According to DFT-PBE, rhombohedral AgAsBiI [R3m] has an atomic volume of 29.3 Å3/atom.

According to DFT-PBEsol, the Te<sub>Ag</sub>[0] defect in rhombohedral AgInTe<sub>2</sub> [R-3m] (28-site supercell) has a density of states within about 0.4 eV of the Fermi energy of 0.441 states/eV per atom.